DFT results

DFT (r2SCAN) run on Al5N2P3 (space group R3m) (remark: without LO-TO splitting) finished: highest zone-center phonon = 749 cm-1
DFT (PBEsol) run on sodium zinc tin chloride (Na2ZnSnCl6) (space group R3), in the Na2CdSnCl6 lattice (remark: without LO-TO splitting) finished: highest zone-center phonon = 247 cm-1
DFT (PBEsol) run on Ca2ZnY intermetallic (space group P4mm) (remark: without LO-TO splitting) finished: highest zone-center phonon = 159 cm-1
DFT (r2SCAN) run on SrZnO2 (space group R-3m), +2% biaxial strain in the (10-10) plane, other dimensions held (remark: without LO-TO splitting) finished: highest zone-center phonon = 737 cm-1
PET-OMat-S (machine-learned potential) run on ordered HgS0.2Se0.8 (space group R3m) (remark: without LO-TO splitting) finished: highest zone-center phonon = 228 cm-1
PET-OMAD-S (machine-learned potential) run on InAl5As4Sb2 (space group P3m1) (remark: without LO-TO splitting) finished: highest zone-center phonon = 354 cm-1
PET-MAD-S 1.6 (machine-learned potential) run on Al7P2Bi3Sb2 (space group R3m) (remark: without LO-TO splitting) finished: highest zone-center phonon = 420 cm-1
DFT (r2SCAN) run on Co2Pt8ZnCd intermetallic (space group I4/mmm), under 10 GPa pressure (remark: without LO-TO splitting) finished: highest zone-center phonon = 264 cm-1